DFT results

[r²SCAN] W-site Ru at the symmetric tilt grain boundary with (103) boundary plane and [010] tilt axis in C11b WSi2, W substitutional site, 2.0 Å off the boundary plane, 1 solute/1.00 nm² (remark: not checked against measurements): segregation energy E_seg (zero: solute substituting in bulk WSi2, negative: bound) = -0.39 eV
[r²SCAN] Mn substituting for Si at the coincidence interface of tetragonal WSi2(110) with Si-terminated 3C-SiC(111), 0.71 nm² of interface per solute atom, surface cell ratio 4:9, relative rotation 0.2°, residual SiC strain -1.7% / -2.5% (remark: not checked against measurements; an idealized interface, with no sites tried inside the SiC): ΔE_seg for the lowest-energy segregation site, bulk WSi2 substitutional reference (negative = attractive) = -0.93 eV